Simulation summary

formula  system  theory  remark  result
Ga vacancy (V_Ga) near the interface of an a-Al₂O₃ film on a-InGaZnO₄  z = 0.4 Å into amorphous InGaZnO₄, with z = 0 at interface 1  HSE06  one site in one model; one charge is only metastable; the glass itself may hold the carrier; includes a wider rearrangement of the stack; this method missed its lab check  trap energy ET − EV for the -1/-2 transition, with respect to the a-InGaZnO₄ valence band 2.65 eV
interstitial O near the amorphous-SiO₂-on-amorphous-InGaZnO₄ interface (model 2)  1.1 Å from interface 2 in the amorphous InGaZnO₄ layer, with 2 In and 1 Zn nearest neighbors at charge +2 versus 2 In and 1 Zn at charge -2  TASK  one site in one model; the glass itself may hold the carrier; the defect moves or rebonds away from this site; the same calculation in HSE06 missed its lab check  trap energy ET − EV for the +1/0 transition, with respect to the a-InGaZnO₄ valence band 0.14 eV